Computed values

| formula | space group | case | functional | result |
|---|---|---|---|---|
| ZnSiN2 | P3m1 | (11-20) surface, 10.7 Å film | DFT (PBE) | mean nearest-neighbor separation 1.775 Å; distance between the top and bottom atomic planes of the slab 9.872 Å; minimum interatomic distance 1.642 Å |
| (111)-oriented antifluorite Mg$_{2}$Ge surface | Fm$\bar{3}$m, no. 225 | film thickness 7.3 Å | DFT (r2SCAN) | electron affinity 2.41 eV |
| SnHgSe$_{2}$ | Cm, no. 8 | nanosheet, thickness of 4 layers | HSE06@PBE | theoretical VBM–CBM gap 1.05 eV |
| TaN | - | film, in (11$\bar{2}$0) orientation,, ca. 7 Å thick, outermost tantalum exchanged for tungsten | DFT (PBE) | density of states within about 0.2 eV of the Fermi energy 0.518 states/eV per atom |